Simulation summary

Formula  Space group  Case  Theory  Result
Se1 Te1 Ti1  P3m1, trigonal  -  LDA  D(E) averaged from about 0.2 eV below to about 0.2 eV above E$_{F}$ 0.449 states/eV per atom; average v$_{F}$ 3.468 10⁵ m/s
Co4CuAg  P4/mmm  -  PBEsol+SOC  D(E) averaged from about 0.2 eV below to about 0.2 eV above E$_{F}$ 0.945 states/eV per atom; maximum site-projected spin moment 1.635 μB; largest magnitude of the atomic orbital moment μ$_{L}$ 0.073 μB
Al3 Ta4 Ti1  Fmmm, orthorhombic  in the Zr$_{4}$TiAl$_{3}$ lattice  r2SCAN  D(E) averaged from about 0.2 eV below to about 0.2 eV above E$_{F}$ 1.026 states/eV per atom
La2PdAs2  P63/mmc  at 1.5 GPa  HSE06  D(E) averaged from about 0.2 eV below to about 0.2 eV above E$_{F}$ 0.114 states/eV per atom
Co4 Cu1 Ni3  C2/m, monoclinic  -  r2SCAN  D(E) averaged from about 0.2 eV below to about 0.2 eV above E$_{F}$ 0.955 states/eV per atom; spin polarization near the Fermi level -71.37 %; maximum site-projected spin moment 1.913 μB
Au1 P1 Se2  Pm, monoclinic  -  PBEsol+D3  D(E) averaged from about 0.2 eV below to about 0.2 eV above E$_{F}$ 0.137 states/eV per atom
In1 Rh1 U1  P$\bar{6}$2m, hexagonal  -  LDA  D(E) averaged from about 0.2 eV below to about 0.2 eV above E$_{F}$ 2.176 states/eV per atom; spin polarization near the Fermi level 60.83 %; maximum site-projected spin moment 1.587 μB
Co2 Ir3 W1  C2/m, monoclinic  ε_[001] = -2.25%, uniaxial  PBEsol  D(E) averaged from about 0.2 eV below to about 0.2 eV above E$_{F}$ 1.140 states/eV per atom; spin polarization near the Fermi level -22.09 %; maximum site-projected spin moment 1.038 μB; strain energy 6.167 meV atom⁻¹; σ$_{uniaxial}$ (tensile > 0) -6.465 GPa
simple hexagonal Ge  -  -  LDA  D(E) averaged from about 0.2 eV below to about 0.2 eV above E$_{F}$ 0.396 states/eV per atom; average v$_{F}$ 15.31 10⁵ m/s
Mo1 S2 Se2 Ta1  P$\bar{6}$m2, hexagonal  (0001)-plane biaxial strain: +1.6%, cell clamped out of plane  r2SCAN+rVV10  D(E) averaged from about 0.2 eV below to about 0.2 eV above E$_{F}$ 0.456 states/eV per atom
Cs1 Hf1 Sb1  P4/nmm, tetragonal  -  PBEsol+SOC  D(E) averaged from about 0.2 eV below to about 0.2 eV above E$_{F}$ 1.061 states/eV per atom
Cr4 Ta1 W4  I4/mmm, tetragonal  under biaxial strain of +2% in the (001) plane  HSEsol  D(E) averaged from about 0.2 eV below to about 0.2 eV above E$_{F}$ 0.380 states/eV per atom; strain energy 19.57 meV atom⁻¹; avg. in-plane stress (+ = tension) 11.10 GPa